{"compound": "rhombohedral barium titanate", "system": "+1% biaxial strain in the (0001) plane", "method": "PBE", "frequency of the lowest Γ-point optical mode (negative values denote imaginary frequencies) [cm^-1]": 146.4, "⟨ε_∞⟩": 5.409, "mean long-wavelength refractive index": 2.326, "refractive index difference n_e − n_o": -0.170, "experimental value": "BaTiO3 (phase not stated): size of the birefringence = 0.061 (single crystal, at 546 nm, melt-grown, ferroelectric phase); unstrained BaTiO3 (P4mm): electronic permittivity = 5.8 (from n squared); unstrained BaTiO3 (phase not stated): refractive index = 2.4 (single crystal, at 589 nm, described as isotropic)"}
{"compound": "Ga4P3F3", "space_group": "C2", "method": "PET-MAD-S 1.6 (machine-learned potential)", "frequency of the lowest Γ-point optical mode (negative values denote imaginary frequencies) [cm^-1]": 70.44}
{"compound": "Ru2ThGe2", "space_group": "I4/mmm", "system": "+0.8% uniaxial strain along [110]", "method": "PBEsol", "frequency of the lowest Γ-point optical mode (negative values denote imaginary frequencies) [cm^-1]": 89.24}
{"compound": "MoW2NbC4", "space_group": "Pmm2", "method": "MACE-MPA-0 (machine-learned potential)", "frequency of the lowest Γ-point optical mode (negative values denote imaginary frequencies) [cm^-1]": 138.3}
{"compound": "CdRbSb", "space_group": "P4/nmm", "system": "+2.4% biaxial strain in the (001) plane", "method": "r²SCAN", "frequency of the lowest Γ-point optical mode (negative values denote imaginary frequencies) [cm^-1]": 43.28}
{"compound": "aluminum nitride", "space_group": "Fm-3m", "system": "+2% uniaxial strain along [111], other dimensions held", "method": "PBE+D3", "frequency of the lowest Γ-point optical mode (negative values denote imaginary frequencies) [cm^-1]": 434.3}
{"compound": "SnBa2S4", "space_group": "Ama2", "method": "PET-MAD-S 1.6 (machine-learned potential)", "frequency of the lowest Γ-point optical mode (negative values denote imaginary frequencies) [cm^-1]": 40.93}
{"compound": "H12CuGeN2O6", "space_group": "P-1", "method": "SevenNet-0+D3(BJ) (machine-learned potential)", "remark": "doubtful: it relaxed to a cell whose proportions differ from the given one's by over 8%", "frequency of the lowest Γ-point optical mode (negative values denote imaginary frequencies) [cm^-1]": 100.8}
{"compound": "Os", "space_group": "P63/mmc", "system": "-2% uniaxial strain along [11-20]", "method": "PBEsol", "frequency of the lowest Γ-point optical mode (negative values denote imaginary frequencies) [cm^-1]": 164.7}
{"compound": "ordered W0.75Mo0.25O3", "space_group": "P4", "system": "+0.75% biaxial strain in the (001) plane", "method": "MACE-MPA-0 (machine-learned potential)", "frequency of the lowest Γ-point optical mode (negative values denote imaginary frequencies) [cm^-1]": -128.3}
{"compound": "carbon", "system": "two-dimensional structure, +1% uniaxial strain in its plane, at right angles to a shortest lattice vector", "method": "non-SCC DFTB+LJ (tight binding)", "frequency of the lowest Γ-point optical mode (negative values denote imaginary frequencies) [cm^-1]": 838.2}
{"compound": "BAlP2", "space_group": "P3m1", "method": "PBE", "frequency of the lowest Γ-point optical mode (negative values denote imaginary frequencies) [cm^-1]": 129.0}
{"compound": "HgCdSTe", "space_group": "P3m1", "system": "-2% biaxial strain in the (0001) plane", "method": "PW91", "frequency of the lowest Γ-point optical mode (negative values denote imaginary frequencies) [cm^-1]": 19.93}
{"compound": "Ca2Rb2Cl5Br", "space_group": "Cmmm", "system": "on the lattice of Cs2Ca2Cl5Br", "method": "PET-MAD-S 1.6+D3(BJ) (machine-learned potential)", "frequency of the lowest Γ-point optical mode (negative values denote imaginary frequencies) [cm^-1]": -73.97}
{"compound": "Al2Mo", "space_group": "Fm-3m", "method": "SevenNet-l3i5 (machine-learned potential)", "frequency of the lowest Γ-point optical mode (negative values denote imaginary frequencies) [cm^-1]": 198.4}
{"compound": "Y4Bi2NbSbSe14", "space_group": "C2/m", "method": "SevenNet-0 (machine-learned potential)", "frequency of the lowest Γ-point optical mode (negative values denote imaginary frequencies) [cm^-1]": -47.87}